We ran rev-vdW-DF2 on the reaction NiCpN* → NiN* + (Cp)* on Al-terminated NiAl(100) (remark: this method missed its lab check; no saddle, and the path may rise further) and found that its ΔE_max of the proposed path vs. adsorbed reactant is 0.30 eV. When the dissociation of adsorbed RuO₃ into adsorbed RuO₂ and O on the Al/Ru-terminated RuAl(110) surface is calculated with rev-vdW-DF2 (remark: this method missed its lab check; the barrier may be far too high, as the top wasn't joined to the reactant; no saddle, as the path falls straight to the products), the ΔE_max of the proposed path vs. adsorbed reactant is 0.36 eV and the E_max of the proposed path vs. gas-phase reactant is -5.00 eV.